DFT results

Crystal; Symmetry; Case; Theory; Remark; Result
the aqueous cleavage of the Si-O bond of Si(OH)F2-OSiH3 (a cluster model of SiO2) by HF with H3O⁺; -; 3 further explicit waters, etchant at 1 mol/L, its parts already together, associative path; LC-ωPBE-D3(BJ)/SMD//B3LYP-D4; this method missed its lab check; G_rel of the product complex (25 °C, reference: infinitely separated reactants) 31.8 kJ mol⁻¹
gaseous TiCp(OH); -; name: (cyclopentadienyl)(hydroxo)titanium; ωB97X-D3(BJ); -; "Hirshfeld charge of the titanium atom 0.35 e; Hirshfeld charge of the cyclopentadienyl ligand -0.09 e; Hirshfeld (stockholder) charge of coordinated OH -0.26 e; Hirshfeld spin population on the Ti atom 1.82; Hirshfeld spin population of the cyclopentadienyl (Cp) group 0.16; Hirshfeld ρ_s(OH ligand) 0.03"
a free-standing (100) film of 6 cation layers cut from polar orthorhombic (Pca21) Hf0.5Zr0.5O2; -; polar axis c, Hf and Zr in alternate planes, with 4 H2O taken up on each face per 26 Å² cell; LDA on r2SCAN+rVV10 geometries; the same calculation in r2SCAN+rVV10 missed its lab check; "surface formation energy (mean of both faces, relative to the crystal and free H2O at 0 K) -1.8 J m⁻²; average adsorption energy E_ads per H2O molecule, referenced to the clean slab (negative if favourable) -1.427 eV"
low-density amorphous InGaZnO4 (4.75 g/cm³); -; "In atom (neighbours O at 2.06, 2.18, 2.25 and 2.32 Å; H at 1.72 Å; nearest metal Zn at 3.11 Å; 1.72 Å from the defect) at interstitial H (charge -1; as H on metal; nearest metals In at 1.7 Å, Zn at 3.2 Å, Ga at 3.4 Å, Ga at 3.7 Å and Zn at 3.8 Å)"; LAK on r2SCAN geometries; "such values missed their lab check, which had only other elements; a learned potential made the glass; usually not the lowest form at this charge"; "QCC C_Q for In-115 -462 MHz; asymmetry parameter η of the electric field gradient tensor 0.46"
an As dangling bond (backed by two Ga) near the interface of Al2O3 on As-terminated GaAs(001); -; 0.7 Å into the GaAs from interface 1, the upper As-terminated (001) face of GaAs against Al2O3, total charge 0, reaction: As-H → bare As + H in a nearby bond; RPBE; "one path at one site in one model; the bonds that change differ from those named; not checked against measurements"; "forward activation energy 1.46 eV; activation energy of the reverse reaction 0.44 eV; ΔE = E_final − E_initial 1.02 eV"
TiSi(210) surface reaction SiH3Cl* → SiH2Cl* + H* (Si-terminated slab, cell edges b < c < a); -; -; r2SCAN+rVV10//rev-vdW-DF2; not checked against measurements; reaction energy for separately adsorbed reactants and products 0.03 eV
reaction Ru(acac)* + O* → Ru* + CH3C(O)2CHC(CH3)O* on Ru(0001); -; acac: acetylacetonate; r2SCAN+rVV10//rev-vdW-DF2; this method puts whole depositions too far uphill; reaction energy for separately adsorbed reactants and products 0.94 eV
zirconium trialuminide; I4/mmm; site-exchange disorder, tetragonal D0_23, chemical long-range order 0.90 (ordered: 1, random: 0); LDA on PBEsol geometries; -; "density of states at the Fermi level 0.33 states/(eV atom); energy per atom relative to the perfect crystal 0.070 eV atom⁻¹"